DFT results

* FePt2Ni in P4/mmm: DFT-LDA near-Fermi-level density of states (DOS, window half-width ≈ 0.2 eV) 0.938 states/eV per atom, ⟨v$_{F}$⟩ 3.322 10⁵ m/s, spin polarization ratio near the Fermi energy -52.54 %, highest spin magnetic moment among all atomic sites 2.991 Bohr magnetons
* Ga$_{2}$PSb in P3m1, biaxial ε$_{∥}$ = +1%, (0001) plane: BLYP near-Fermi-level density of states (DOS, window half-width ≈ 0.2 eV) 0.073 states/eV per atom, energy difference ΔE with respect to the unstrained lattice 1.885 meV/atom, average in-plane stress (σ$_{xx}$ + σ$_{yy}$)/2 (tensile > 0) 1.075 GPa
* ZrTiSi$_{4}$ in Amm2, biaxial ε$_{∥}$ = +2%, (001) plane: PW91 near-Fermi-level density of states (DOS, window half-width ≈ 0.2 eV) 0.261 states/eV per atom
* CsCl-type cobalt monosilicide in Pm$\bar{3}$m: DFT (PBE) near-Fermi-level density of states (DOS, window half-width ≈ 0.2 eV) 0.854 states/eV per atom, spin polarization ratio near the Fermi energy -56.96 %, highest spin magnetic moment among all atomic sites 0.534 Bohr magnetons